Simulation summary

Task: estimate the transition-state theory on rev-vdW-DF2//r2SCAN+rVV10 result for the reaction [C6H5FN]* + HfCl4 → Cl* + [C6H5FN]HfCl3 at a full inhibitor layer of FC6H4NH2 (bound by FC6H4NH2 + OH* → C6H5NF* + H2O; 3.3 per nm²) on amorphous HfO2 with 6.7 OH per nm² (1.19 nm² cell, gas at 10 Pa) (remark: not checked against measurements; from a constrained structure, not a true saddle; one patch of a glass that a learned potential made; the constraint may raise the top; with estimated vibrations).
Answer: log10 of the first-order rate constant for reaction of the adsorbed species, in s⁻¹, at 250 °C 6.8